Within PBE, the (11-20) surface plane of w-indium mononitride (7.1 Å film) is found to have an ionization potential of 5.25 eV. The (11-20) surface plane of AgGaSeTe (No. 156) (3.8 Å film) was studied in PBE+D3(BJ), where its ionization potential equals 5.66 eV.